First-principles data

With DFT (r2SCAN), we obtain for As substituting for Ga in β-gallium(III) oxide (C2/m) (defect with net charge +2 on a six-coordinate (octahedral) Ga site) an off-center displacement of As of 0.05 Å.
With optB88-vdW//rev-vdW-DF2, we obtain for the CH3CO + O → CH2CO + OH reaction with all species adsorbed on W(110) (remark: the same calculation in rev-vdW-DF2 missed its lab check) a reaction barrier referenced to the separately adsorbed reactants of 1.55 eV.
Calculations on a vacancy of N next to interstitial H in β-Si3N4 (P63/m) (charge -3, spin 1/2, on the N site with 3 Si at a mean 1.74 Å, about Cs symmetry, nucleus: N with 3 Si at 1.68 to 1.96 Å, 1.96 Å from the atom with the most spin, mean of 2 alike) with hybrid DFT (HSE06) yield a p-orbital spin population in the atom's PAW sphere of 0.011 electrons.
Calculations on an O atom (bonded to 2 In and 2 Zn; 2.65 Å from the defect) at an O vacancy (charge 0; the missing O was bonded to 1 In, 2 Ga and 1 Zn; nearest metals Ga at 1.5 Å, In at 1.9 Å, Zn at 2.0 Å, Ga at 2.4 Å and In at 3.2 Å) in non-crystalline In–Ga–Zn oxide with [In]:[Ga]:[Zn] = 2:1:3 with HSE06 on r2SCAN geometries (remark: such values missed their lab check; a learned potential made the glass) yield a ¹⁷O quadrupole coupling constant (C_Q) of 3.48 MHz.
With rev-vdW-DF2, we obtain for the Br_Rh substitutional defect 0.5 Å beneath the Si-terminated MnP-type RhSi(011) surface (b < a < c setting, Br relaxes off-site) (remark: this method missed its lab check on pure metals; metastable, as the impurity lies lower away from the site; reference state: a whole plane shifted sideways, so it may depend on the slab's size; reference state: metastable, as a structure with a displaced host atom lies lower) a segregation energy relative to the equivalent site 3.3 Å below the surface (negative if this site is favored) of -3.85 eV.
With RPBE//rev-vdW-DF2, we obtain for the reaction Mo(NH2)Cp2* → MoCp2* + NH2* on Mo/N-terminated β-Mo2N(001) (remark: this method puts whole depositions too far uphill) an energy of reaction with all species adsorbed separately of -0.32 eV.
Calculations on gaseous POCl2 (name: dichlorooxophosphorus) with ωB97X-D3(BJ) yield an ω_harm (mode 1 of 6, numbered by increasing wavenumber) of 199 cm-1, an ω_harm (mode 2 of 6, numbered by increasing wavenumber) of 284 cm-1, an ω_harm (mode 3 of 6, numbered by increasing wavenumber) of 338 cm-1, an ω_harm (mode 4 of 6, numbered by increasing wavenumber) of 508 cm-1, an ω_harm (mode 5 of 6, numbered by increasing wavenumber) of 566 cm-1 and an ω_harm (mode 6 of 6, numbered by increasing wavenumber) of 1272 cm-1.
With r2SCAN+rVV10//PBE0-D3(BJ), we obtain for the gas-phase reaction Al(CH2CHCH2)(CH3)2 → Al(CH2CHCH)(CH3) + CH4 (remark: the same calculation in ωB97M-V missed its lab check on main-group barriers) a ΔH‡_298 (single step) of 193.0 kJ/mol.